crystal  symmetry  case  theory  remark  formation energy [eV per atom]  experimental value
VMo2SiN2  P4mm  -  GGA-PBEsol  -  -0.37  -
IrCoTi<sub>2</sub>Ge<sub>2</sub>  Pmc2<sub>1</sub>  -  HSE  -  -0.65  -
Sr2Au6Ge  Fm-3m  -  PET-MAD-S 1.6 (machine-learned potential)  -  -0.54  -
SnAl<sub>5</sub>Ag<sub>12</sub>  P-62m  -  GGA-PBEsol  -  -0.08  -
Mn<sub>5</sub>Si<sub>2</sub>Al  I4/mmm  -  GGA-PBEsol  -  -0.32  -
NbS2  P63/mmc  started as P63/mmc  rVV10  -  -1.16  NbS2 (phase not stated): formation enthalpy -356 kJ/mol (298.15 K)
PtNiBa<sub>2</sub>S<sub>6</sub>  P3m1  -  WC  doubtful: it includes the strain energy of another functional's geometry  -1.02  -
Pb<sub>3</sub>Ru<sub>4</sub>Mn  I4/mmm  -  r²SCAN  -  0.33  -
MgHg7O8  Cm  -  SevenNet-l3i5 (machine-learned potential)  -  -0.47  -
Fe<sub>3</sub>Co<sub>13</sub>  Amm2  -  r²SCAN  doubtful: it includes the strain energy of another functional's geometry  -0.02  -
β-CuCNS  R3m  -  mBEEF  -  0.10  -
Y3Ga3In2N8  P2/m  -  PET-OMAD-S+D3(BJ) (machine-learned potential)  -  -0.79  -
Zn9Te2SeC9  P-62m  -  SevenNet-l3i5 (machine-learned potential)  -  0.54  -
AlPd<sub>5</sub>  Pmmn  -  DFT-LDA  doubtful: it includes the strain energy of another functional's geometry  -0.44  -
Mg<sub>4</sub>RbPAs<sub>2</sub>  P4/mmm  -  r²SCAN  -  -0.81  -
Zr2PdNiCu2In2  P-4m2  -  PET-OMat-S (machine-learned potential)  -  -0.41  -
ordered Mg<sub>2</sub>Sn<sub>0.25</sub>Si<sub>0.75</sub>O<sub>4</sub>  Pm  -  revTPSS  doubtful: it includes the strain energy of another functional's geometry  -2.70  -
ScAuIn5  P4/mmm  -  HSE  -  -0.25  -
KGeBi  P63mc  -  GGA-PBEsol  -  -0.17  -
FeMg<sub>3</sub>O<sub>4</sub>  Cmmm  -  GGA-PBEsol  not the ground state  -2.24  -
VCs<sub>2</sub>Br<sub>4</sub>I<sub>2</sub>  I4/mmm  -  vdW-DF-C09  doubtful: it includes the strain energy of another functional's geometry  -1.63  -
Nb<sub>5</sub>CN<sub>4</sub>  R-3m  -  GGA-PBEsol  -  -1.07  -
RuCuZn2  R-3m  -  r²SCAN  -  0.01  -
Hg<sub>4</sub>SnSe<sub>2</sub>Te<sub>3</sub>  R3m  -  r²SCAN-L  doubtful: it includes the strain energy of another functional's geometry  -0.08  -